Formula & Space group & System & Method & Remark & Highest optical phonon frequency at Γ [cm^-1] \\
\hline
Co$_2$RhAl$_3$ & Cmmm, orthorhombic & fixed Ru$_2$RhAl$_3$ cell & PET-OMat-S (machine-learned potential) & without LO-TO splitting & 310 \\
LaNi$_3$Cu$_2$ & P6/mmm, hexagonal & biaxial ε$_∥$ = -1.2%, (0001) plane & r2SCAN meta-GGA & without LO-TO splitting & 291 \\
Hf$_2$TaMoC$_4$ & I4/mmm, tetragonal & - & DFT (PBEsol) & without LO-TO splitting & 691 \\
Y$_6$C$_3$Se$_2$S & C2/m, monoclinic & - & MACE-MPA-0 (machine-learned potential) & without LO-TO splitting & 410 \\
TiV2Rh9 & P-3m1 & - & r2SCAN meta-GGA & without LO-TO splitting & 274 \\
CdHfF$_6$ & Fm$\bar{3}$m, cubic & - & r2SCAN meta-GGA & without LO-TO splitting & 670 \\
silver thioaluminate & P3m1, trigonal & - & MACE-MPA-0+D3(BJ) (machine-learned potential) & without LO-TO splitting & 410 \\
YScO$_4$ & Cm, monoclinic & pressure: 6 GPa & DFT (PBEsol) & without LO-TO splitting & 926 \\